- Al(N(CH3)2)3I* → Al(N(CH3)2)2I* + N(CH3)2* on the Al-terminated Al3Ti(110) surface: RPBE//rev-vdW-DF2 activation barrier from the adsorbed reactant 0.42 eV
- CF4 on hydroxylated bixbyite Y2O3(111) with 3.1 bridging OH per nm², coverage 0.52 per nm², intact: r2SCAN+rVV10 shortest bond from adsorbate F to surface Y 2.84 Å, largest change in C-F bond length on adsorption -0.011 Å
- a-In-Zn-O (cation ratio In:Zn = 1:2), O atom (bonded to 1 In and 3 Zn; 2.91 Å from the defect) at an O vacancy holding one H (charge +1; as H on metal; the missing O was bonded to 2 In and 2 Zn; nearest metals Zn at 1.9 Å, In at 2.1 Å, In at 2.3 Å, Zn at 2.9 Å and Zn at 3.5 Å): r2SCAN (remark: not checked against measurements; a learned potential made the glass; without the cell's charged background, about 0.2 eV higher per unit of positive charge; with the core hole its sign may differ) initial-state O 1s binding-energy shift (relative to its element's mean in the defect-free film) -0.13 eV, initial-state O 1s binding-energy shift (relative to the same atom without the defect) 0.15 eV
- single Mg adatom on suspended graphene containing a H-passivated divacancy, one H on each of its 4 edge atoms: r2SCAN+rVV10 (remark: not checked against measurements) barrier to pass through the sheet from where it lands 1.44 eV
- ZrO2(-111) (monoclinic, hydroxylated, bridging OH at 4.5 nm⁻²), C atom (in C2F3O2; bonded to 3 F and C) of reacted CF3COOH (split into C2F3O2 (on Zr) and H (on O)), coverage 0.75 per nm²: r2SCAN on r2SCAN+rVV10 geometries (remark: other products may be lower) Bader charge of C (ground state) 1.82 e
- amorphous In-Ga oxide (In:Ga = 1:5), O atom (bonded to 1 In and 2 Ga; 3.62 Å from the defect) at interstitial H (charge +1; as a hydroxyl; nearest metals Ga at 2.3 Å, Ga at 2.4 Å, Ga at 2.5 Å, In at 3.1 Å and In at 3.2 Å): r2SCAN (remark: such values missed their lab check; a learned potential made the glass) quadrupole coupling C_Q of ¹⁷O 5.62 MHz, field-gradient asymmetry η 0.64
- a-InGaZnO4 cooled at a rate of 270 × 10¹² K/s, Ga atom (bonded to 4 O; 2.75 Å from the defect) at interstitial H (charge -1; as H on metal; nearest metals Zn at 1.7 Å, In at 1.9 Å, Zn at 2.6 Å, Ga at 2.8 Å and Ga at 3.0 Å): r2SCAN (remark: such values missed their lab check; a learned potential made the glass; usually not the lowest form at this charge) quadrupole coupling C_Q of ⁷¹Ga 13.7 MHz, field-gradient asymmetry η 0.79
- a-Al2O3 (7.2 OH/nm²), MoCl5 adsorbed, 1.11 nm² cell, gas at 10 Pa: transition-state theory on optB88-vdW//r2SCAN+rVV10 (remark: not checked against measurements; includes a rearrangement of the surface; one patch of a glass that a learned potential made; the reference surface relaxed to a lower form; the slab has a lower form) log10 of the equilibrium fractional coverage by the intact molecule, ignoring reactions (250 °C) 0.0
- parallel-stacked bilayer WSe2 along the AbA BcB → AbA CaC sliding path, at +4% biaxial strain, sites lettered from the bottom, anions in capitals: r2SCAN+rVV10 (remark: this method missed its lab check) width of a shear domain wall (Frenkel-Kontorova model) 3.80 nm
- tricarbonyl(1,3-cyclohexadiene)ruthenium adsorbed on Mo(110), with half a layer of O in threefold hollows (2×1), coverage 0.89 per nm², reacted: split into RuC8H8O2 (on Mo and O) and CO (on Mo), 3 Ru-C bonds opened: vdW-DF2 (remark: not checked against measurements; other products may be lower) reactive adsorption energy from the gas (negative if exothermic) -0.85 eV
- reaction GaH2(NH2)⁺(g) → GaH2(g) + NH2⁺(g): ωB97M-V//ωB97X-D3(BJ) (remark: not checked against measurements) dissociation energy at 0 K 5.91 eV
- amorphous In-Ga-Zn oxide (In:Ga:Zn = 2:1:1), In atom (bonded to 5 O; 2.41 Å from the defect) at interstitial H (charge -1; as a hydroxyl; nearest metals In at 2.4 Å, In at 2.6 Å, Zn at 2.6 Å, In at 2.6 Å and In at 3.3 Å): r2SCAN (remark: not checked against measurements; a learned potential made the glass; it may ionize in a larger cell; metals trap two of the electrons, and in HSE06 such forms are almost never as stable as charge +1; without the cell's charged background, about 0.2 eV higher per unit of positive charge; with the core hole its sign may differ) initial-state In 1s binding-energy shift (relative to its element's mean in the defect-free film) 0.03 eV, initial-state In 1s binding-energy shift (relative to the same atom without the defect) -0.31 eV